First-principles data

GW (G0W0@r2SCAN) predicts that Ag$_2$BeSiS$_4$ (I$\bar{4}$) (start: r²SCAN) has a calculated electronic band gap of 3.57 eV. HSE06 gives BaZnBe$_2$O$_4$ (P$\bar{6}$2c) a calculated electronic band gap of 4.38 eV. PBEsol predicts that Zr2Au3 (P4/nmm) has a calculated electronic band gap of 0.00 eV. HSE06 predicts that β-Pb$_3$V$_2$O$_8$ has a calculated electronic band gap of 4.16 eV.